Simulation summary

Hf2 N3 Y1 (P-3m1), uniaxially strained by -1% along [0001] / GGA-PBEsol / lowest zone-centre optic mode frequency (negative when imaginary): 105.7 cm⁻¹
Ba3SrPb2S8 (C2) / r²SCAN / lowest zone-centre optic mode frequency (negative when imaginary): 48.50 cm⁻¹ / average high-frequency dielectric constant: 5.479 / orientationally averaged refractive index in the long-wavelength limit: 2.341
CuAu-type CuInS2, (100) in-plane biaxial strain of +1% / BEEF-vdW / lowest zone-centre optic mode frequency (negative when imaginary): 63.19 cm⁻¹
Co2NbSi2 (I4/mmm), on the lattice of Co2HfSi2 / r²SCAN / lowest zone-centre optic mode frequency (negative when imaginary): 118.2 cm⁻¹